First-principles data

| Formula | System | Functional | Remark | Result |
|---|---|---|---|---|
| amorphous SiO2 with a surface OH density of 4.1 nm⁻² | band of the O-H stretch of hydrogen-bonded OH bonded to Si (the lower in wavenumber of 2 such; one mode per cell) at the reacting site before the step O-H* + O-SiH3* → (O)2SiH2* + H2 (earlier: SiH3(NiPr2) binds at O-H and loses NiPr2 as HNiPr2), slab model with a cell area of 1.5 nm² | PBEsol | such values missed their lab check in r2SCAN+rVV10; one small patch, and a learned potential made the glass | harmonic vibrational wavenumber ν̃ 3197 cm⁻¹ |
| otherwise H-passivated (110) surface of Si | band of the Si-H stretch of SiH3 bonded to Ge (2 modes per cell) at the reacting site after the step Si2H6(g) → SiH3* + SiH3* (at two bonded surface atoms (bare Ge and bare Ge)), slab model with a cell area of 1.3 nm² | r2SCAN+rVV10 | the product may have lower forms | intensity-weighted band centre (harmonic) 2245 cm⁻¹; fundamental frequency in the Morse oscillator model 2169 cm⁻¹; harmonic wavenumber ν̃ of the deuterated analogue (D instead of H) 1619 cm⁻¹ |
| fluorinated monoclinic HfO2(-111), with 18.3 F per nm² | band of the Hf-F stretch of F bonded to Hf (6 modes per cell), slab model with a cell area of 1.3 nm² | r2SCAN+rVV10 | such values missed their lab check in r2SCAN+rVV10 | intensity-weighted band centre (harmonic) 659 cm⁻¹ |
| β-Si3N4(0001) with NH2 and NH coverages of 6.0 and 6.0 nm⁻² | band of the bend of NH bonded to two Si (the lower in wavenumber of 2 such; one mode per cell) at the reacting site after the step N-H* + SiH2I2 → N-SiH2I* + HI, slab model with a cell area of 1.5 nm² | rev-vdW-DF2 | such values missed their lab check in r2SCAN+rVV10; the product may have lower forms | harmonic vibrational wavenumber ν̃ 918 cm⁻¹ |